Computed values

| compound | symmetry | case | theory | remark | result |
|---|---|---|---|---|---|
| AlN | - | aluminum–nitrogen divacancy, charge -1, spin 1/2, about Cs symmetry, nucleus: N with 4 Al at 1.85 to 1.91 Å, 1.85 Å from the atom with the most spin, mean of 2 alike, the lower in isotropic coupling's size of 2 such | HSE06 | - | isotropic part of the nitrogen-14 hyperfine tensor 5.28 MHz; b(¹⁴N) in A∥ = a + 2b 1.35 MHz; ¹⁴N NQCC 0.50 MHz; asymmetry parameter η 0.26; Voronoi spin population of the atom 0.025 electrons; s-orbital spin population in the atom's PAW sphere 0.002 electrons |
| β-Si$_{3}$N$_{4}$ | - | oxygen incorporated on the nitrogen sublattice, charge -2, spin 1/2, on the N site with 3 Si at a mean 1.74 Å, about C1 symmetry, nucleus: N with 3 Si at 1.73 to 1.78 Å, 1.78 Å from the atom with the most spin | PBEsol on HSE06 geometries | this charge is never the stable one | isotropic part of the nitrogen-14 hyperfine tensor 40.7 MHz; b(¹⁴N) in A∥ = a + 2b 1.90 MHz; ¹⁴N NQCC -2.02 MHz; Voronoi spin population of the atom 0.058 electrons |
| wurtzite GaN | P63mc | O on N's site next to a vacancy of Ga, charge -1, spin 1/2, about C1 symmetry, nucleus: N with 3 Ga at 1.92 to 1.93 Å, with the most spin | r²SCAN on HSE06 geometries | in a test radical the isotropic part was over 25% off the all-electron value | isotropic part of the nitrogen-14 hyperfine tensor 58.9 MHz; b(¹⁴N) in A∥ = a + 2b 36.0 MHz |